According to DFT-r2SCAN, sodium hydride (F$\bar{4}$3m, No. 216) has a magnetic moment of 0.00 μB/atom.
According to r2SCAN+D4, Zn$_3$SCl$_4$ (I$\bar{4}$m2, No. 119) has a magnetic moment of 0.00 μB/atom.
At the DFT-r2SCAN level, lithium nickel arsenide (LiNiAs) (R$\bar{3}$m, No. 166) shows a magnetic moment of 0.00 μB/atom.
At the DFT-r2SCAN level, yttrium scandium rhodium phosphide (YScRh$_5$P$_2$) (P4/mmm, No. 123) shows a magnetic moment of 0.00 μB/atom.
At the DFT-r2SCAN level, rubidium lithium chloride (RbLiCl$_2$) (P3$_1$21, No. 152) shows a magnetic moment of 0.00 μB/atom.
At the DFT-PBE level, molybdenum chromium boride (MoCrB$_2$) (I4$_1$md, No. 109) shows a magnetic moment of 0.00 μB/atom.
According to DFT-r2SCAN, calcium mercury germanide (CaHg$_2$Ge$_2$) (I4/mmm, No. 139) has a magnetic moment of 0.00 μB/atom.
According to r2SCAN+rVV10, platinum tantalum telluride (PtTaTe$_5$) (Cmcm, No. 63) has a magnetic moment of 0.00 μB/atom.
At the r2SCAN+rVV10 level, Li$_2$Si$_7$O$_{15}$ (Aem2, No. 39) shows a magnetic moment of 0.00 μB/atom.
According to r2SCAN+rVV10, 6H-carborundum has a magnetic moment of 0.00 μB/atom.
At the HSE06+D3 level, SnP$_2$S$_6$ (R3, No. 146) shows a magnetic moment of 0.00 μB/atom.
At the DFT-r2SCAN level, Sc2CP (P63/mmc) shows a magnetic moment of 0.00 μB/atom.
At the DFT-r2SCAN level, LiUSiO$_5$ (P2$_1$/c, No. 14) shows a magnetic moment of 0.00 μB/atom.
At the DFT-PBEsol level, intermetallic Mg$_2$Pd$_5$Zn$_3$ (Pmmm, No. 47) shows a magnetic moment of 0.00 μB/atom.
According to DFT-HSE06, K2(ClF4)(HF2) (P-1) has a magnetic moment of 0.00 μB/atom.
At the DFT-r2SCAN level, Nb7MoC8 (Fm-3m) shows a magnetic moment of 0.00 μB/atom.
At the r2SCAN+rVV10 level, LiSbSBr$_2$ (Cmcm, No. 63) shows a magnetic moment of 0.00 μB/atom.
At the r2SCAN+rVV10 level, LiMg$_2$SbTe (P3m1, No. 156) shows a magnetic moment of 0.00 μB/atom.
According to vdW-DF3-opt2, GeCl (P6$_3$/mmc, No. 194) has a magnetic moment of 0.00 μB/atom.
According to DFT-r2SCAN, Be2ZnP2 (R3m) has a magnetic moment of 0.00 μB/atom.
At the DFT-r2SCAN level, intermetallic Pm$_2$AuZn (P4/mmm, No. 123) (remark: 4f moments left out) shows a magnetic moment of 0.00 μB/atom.
According to DFT-r2SCAN, intermetallic Mg$_2$Hg (P4/nmm, No. 129) has a magnetic moment of 0.00 μB/atom.
At the r2SCAN+D4 level, RhGa3 (P42/mnm) shows a magnetic moment of 0.00 μB/atom.
At the DFT-r2SCAN level, MgAs$_2$O$_6$ (P$\bar{3}$1m, No. 162) shows a magnetic moment of 0.00 μB/atom.
At the DFT-r2SCAN level, uranium molybdenum boride (UMoB$_4$) (P6/mmm, No. 191) shows a magnetic moment of 0.21 μB/atom.
According to DFT-r2SCAN, LiBrCl$_2$ (R$\bar{3}$m, No. 166) has a magnetic moment of 0.00 μB/atom.
According to r2SCAN+D4, YCF$_2$ (R$\bar{3}$m, No. 166) has a magnetic moment of 0.00 μB/atom.
According to DFT-PBE, intermetallic CsAu$_2$Bi$_2$ (I4/mmm, No. 139) has a magnetic moment of 0.00 μB/atom.
According to DFT-HSE06, Mg2GeO4 (Pnma) has a magnetic moment of 0.00 μB/atom.
At the r2SCAN+rVV10 level, MoO2F2 (Cmcm) shows a magnetic moment of 0.00 μB/atom.
At the DFT-r2SCAN level, intermetallic HgCd (P4/mmm, No. 123) shows a magnetic moment of 0.00 μB/atom.
At the DFT-r2SCAN level, MgGa2 (P-62m) shows a magnetic moment of 0.00 μB/atom.